First-principles data

compound, symmetry, case, method, DOS within ~0.4 eV of EF [states/eV per atom]
orthorhombic Cr2MnMo3V6, "Cmmm, No. 65", +1.2% uniaxial deformation along [010], LDA, 0.789
tetragonal C6HfTa2W3, "P4/mmm, No. 123", -, r2SCAN+D3(BJ)-ATM, 0.372